DFT results

* amorphous SiO₂ surface carrying 4.1 × 10¹⁴ OH/cm², band of the bend of OH bonded to Si (mixed with the Si-O stretch of OH bonded to Si; motion of the slab's own bonds; the lower in wavenumber of 2 such; one mode per cell) at the reacting site before the step O-H* + SiHCl3 → O-SiHCl2* + HCl, 1.5 nm² cell: rev-vdW-DF2 (remark: not checked against measurements; one small patch, and a learned potential made the glass; less sure, as it couples to atoms that were held) absolute IR intensity A per cell (E-field perpendicular to the surface) 20 km/mol